Q: What does r2SCAN ΔSCF on r2SCAN+rVV10 geometries give for a surface Al atom (bonded to F and 4 O, and to F of the adsorbate; 1.7 Å below the adsorbate-free surface's top heavy atom) beside intact adsorbed HF on amorphous Al2O3 with 7.2 F atoms/nm² (θ = 0.90 nm⁻²) (remark: its lab check passed, but had no case like this; one small patch, and a learned potential made the glass; the surface is metastable, as it has a lower form; at best metastable, as a reacted form is lower; a bond of the surface opens)?
A: The core-level Al 2p3/2 binding-energy shift (relative to the substrate's own line) is 0.95 eV, the initial-state part of the Al 2p3/2 shift (relative to the substrate's own line) is 0.63 eV and the final-state (screening) part of the Al 2p3/2 shift (relative to the substrate's own line) is 0.32 eV.

Q: What does HSE06 ΔSCF on r2SCAN+rVV10 geometries give for a surface Al atom (bonded to H and 3 N; 0.1 Å above the adsorbate-free surface's top heavy atom) beside reacted SiH4 (split into SiH3 (on N) and H (on Al)) on AlN(10-10) (clean surface) (θ = 1.08 nm⁻²) (remark: its lab check passed, but had no case like this; other products may be lower)?
A: The core-level Al 2p3/2 binding-energy shift (relative to the substrate's own line) is 0.51 eV.

Task: estimate the PBEsol ΔSCF on r2SCAN+rVV10 geometries result for an Al atom (bonded to 3 C, and to 2 Ni and Al of the surface) of intact adsorbed AlMe3 on bare NiAl(110) (coverage 1.08 per nm²) (remark: its lab check passed, but had no case like this).
Answer: core-level Al 2p3/2 binding-energy shift (relative to the substrate's own line) -0.09 eV

Task: estimate the PBEsol ΔSCF on r2SCAN+rVV10 geometries result for a surface Al atom (bonded to 6 Ru and 2 Al, and to F of the adsorbate; level with the adsorbate-free surface's top heavy atom; one of 2 alike) beside reacted MoF6 (split into F5Mo (on Al and Ru) and F (on Al and Ru)) on RuAl(110) (clean surface) (θ = 1.00 nm⁻²) (remark: its lab check passed, but had no case like this; other products may be lower).
Answer: core-level Al 2p3/2 binding-energy shift (relative to the substrate's own line) 0.73 eV